* amorphous Ga-Zn-O with Ga:Zn = 5:1, 14 non-hydroxyl O atoms (those within 4 Å of the defect) at interstitial H (charge +1; as a hydroxyl; nearest metals Ga at 2.4 Å, Zn at 2.5 Å, Zn at 2.5 Å, Ga at 2.6 Å and Ga at 2.8 Å): r2SCAN meta-GGA (remark: not checked against measurements; a learned potential made the glass; without the cell's charged background, about 0.2 eV higher per unit of positive charge) mean O 1s binding energy shift in the initial-state approximation, relative to the same atoms without the defect 0.16 eV
* breaking of the Al-N bond in a cluster model of AlN, AlCl2(H2O)-NH2, on reaction with HBr in the aqueous phase, 3 additional explicit water molecules, 1 M preassociated etchant, incoming ligand binds to the metal first: ωB97M-V/SMD//B3LYP-D4 (remark: this method missed its lab check; the change with temperature is unreliable; the metal has fewer neighbors than in many solids, so may react far more easily than its film; the metal may hold too few waters; ωB97M-V's barriers on metals are below measured ones) Gibbs free energy barrier at 80 °C (largest rise from the reactants or any preceding minimum) 92.6 kJ mol⁻¹, log10 of the Eyring rate constant per bond (s⁻¹) at 80 °C and 1 M preassociated etchant -0.8
* amorphous organosilica (SiCOH) with a quarter of its siloxane linkages replaced by Si-CH2-Si (represented by Si32C16O48H32), reaction Si-C + HBr → Si-Br + H-C of one molecule with one Si-C bond, 3 typical bonds, averaged: r²SCAN+rVV10 (remark: barely checked against measurements; the glass is a bond-switching model; probably about 0.2 eV too low, to judge by coupled cluster on molecules) reaction barrier measured from the free molecule and the empty glass 1.51 eV, E_TS − E(lowest state of the molecule beside the bond) 1.78 eV
* a bilayer of H-WSTe (S-W-Te from the bottom) in AbA BaB stacking, sites lettered from the bottom, anions in capitals: rev-vdW-DF2 (remark: not checked against measurements; rough, as the gap is nearly or fully closed) theoretical E_gap 0.08 eV
* Ta(CH3)3(NH2)Cl2* dissociation to Ta(CH3)3(NH)Cl2* + H* over ε-TaN(10-11) with N termination: rev-vdW-DF2 transition-state N–H bond length for the bond being broken 1.54 Å, TS imaginary mode frequency with a frozen slab (absolute value) 1330 cm⁻¹, net charge on the adsorbate at the saddle point (Bader partitioning) -1.27 e, zero-point vibrational energy correction to the forward reaction barrier -0.23 eV
* gaseous Pt(OH)(Me-amd), name: (N,N'-dimethylacetamidinato)(hydroxo)platinum: G0W0@ωB97X-D3(BJ)//ωB97X-D3(BJ) (remark: not checked against measurements) E_B of occupied level 13 (numbered from the HOMO, degenerate levels grouped) 15.0 eV, E_B of occupied level 14 (numbered from the HOMO, degenerate levels grouped) 15.1 eV, E_B of occupied level 15 (numbered from the HOMO, degenerate levels grouped) 15.3 eV, E_B of occupied level 16 (numbered from the HOMO, degenerate levels grouped) 16.1 eV, E_B of occupied level 17 (numbered from the HOMO, degenerate levels grouped) 16.9 eV, E_B of occupied level 18 (numbered from the HOMO, degenerate levels grouped) 16.9 eV
* V2AlC (P63/mmc), cleavage on the (0001) plane, MAX-phase structure, cut between atomic planes 2.15 Å apart, with V outermost on one side and Al on the other: r2SCAN meta-GGA (remark: r2SCAN probably overstates the clean faces' magnetism) traction at a rigid opening displacement of 1.05 Å 28.3 GPa, traction at a rigid opening displacement of 1.4 Å 20.7 GPa, traction at a rigid opening displacement of 1.9 Å 12.0 GPa, traction at a rigid opening displacement of 2.6 Å 3.39 GPa, traction at a rigid opening displacement of 3.6 Å 0.79 GPa
* monoclinic zirconia (P21/c), Zr-site Ir (IrZr), spin-polarized, total moment 1 μB at charge state -4 and 0 μB at charge state -5: r2SCAN meta-GGA (remark: it has rearranged away from the named sites; one charge is never the lowest (negative U); such barriers missed their lab check, and real ones can be far lower) classical electron capture barrier at charge -4 from the configuration coordinate diagram 0.03 eV, non-radiative electron-capture barrier by Marcus theory, starting from charge state -4 0.03 eV